Computed values

[HSE06] monoclinic HfO2 in P21/c, As on Hf's site: transition level ε(−/+) measured from the VBM = 2.22 eV, transition level ε(−/+) measured down from the CBM = 3.50 eV
[HSE06] VNaO2F2 in P2_1, no. 4, S substituting for F, site 2a at 0.36 0.5 0.24: transition level ε(+/3+) measured from the VBM = 2.48 eV, transition level ε(+/3+) measured down from the CBM = 1.38 eV
[HSE06] SnCdCu2S4 in Pmn2_1, no. 31, missing Cu atom: transition level ε(−/0) measured from the VBM = 0.07 eV, transition level ε(−/0) measured down from the CBM = 1.06 eV
[r²SCAN with HSE06 band edges] TiAs2O7 in C2/c, interstitial Ti (remark: further charges may be stable): transition level ε(3+/4+) measured from the VBM = 2.37 eV, transition level ε(3+/4+) measured down from the CBM = 2.22 eV, transition level ε(2+/3+) measured from the VBM = 3.40 eV, transition level ε(2+/3+) measured down from the CBM = 1.18 eV
[r²SCAN with HSE06 band edges] CaB2C2 in I4/mcm, no. 140, missing B atom (remark: further charges may be stable): transition level ε(+/3+) measured from the VBM = 0.49 eV, transition level ε(+/3+) measured down from the CBM = 0.50 eV, transition level ε(0/+) measured from the VBM = 0.97 eV, transition level ε(0/+) measured down from the CBM = 0.03 eV
[r²SCAN with HSE06 band edges] β-SrCN2, N self-interstitial: transition level ε(0/+) measured from the VBM = 1.00 eV, transition level ε(0/+) measured down from the CBM = 3.38 eV, transition level ε(−/0) measured from the VBM = 1.99 eV, transition level ε(−/0) measured down from the CBM = 2.39 eV, transition level ε(2−/−) measured from the VBM = 3.51 eV, transition level ε(2−/−) measured down from the CBM = 0.87 eV
[HSE06] SbO(AsO4) in P212121, Fe on Sb's site: transition level ε(0/+) measured from the VBM = 0.41 eV, transition level ε(0/+) measured down from the CBM = 3.56 eV, transition level ε(−/0) measured from the VBM = 1.56 eV, transition level ε(−/0) measured down from the CBM = 2.40 eV, transition level ε(2−/−) measured from the VBM = 2.47 eV, transition level ε(2−/−) measured down from the CBM = 1.50 eV
[r²SCAN with HSE06 band edges] huntite (CaMg3C4O12), La substituting for Ca (remark: further charges may be stable): transition level ε(−/+) measured from the VBM = 5.44 eV, transition level ε(−/+) measured down from the CBM = 1.60 eV